Calculated properties

Task: estimate the r2SCAN+U result for PrUO4 (R-3m).
Answer: energy of formation -3.7 eV per atom

In the lab, Cl7CsPu2 (phase not stated) shows a formation enthalpy of -2399.4 kJ/mol (single crystal, 298.15 K, derived from reaction data).
Q: What does r2SCAN+U give for Cl$_7$CsPu$_2$ (#65)?
A: The energy of formation is -2.4 eV per atom.